Computed values

Q: What does PBEsol on HSE06 geometries give for Cd incorporated on the Ga sublattice complexed with Sc incorporated on the Ga sublattice in GaN (charge 0, spin 1/2, about Cs symmetry, nucleus: Sc with 4 N at 2.04 to 2.07 Å, part of the defect, 5.2 Å from the atom with the most spin)?
A: The net spin on the atom (in its Voronoi cell) is 0.008 electrons.

Task: estimate the rev-vdW-DF2 on r²SCAN+rVV10 geometries result for one N atom on isolated graphene with one C6 ring removed and the dangling bonds of its 6 rim carbons each saturated by one H (where the atom lands) (remark: bonds of the sheet break open).
Answer: net spin moment 1 μB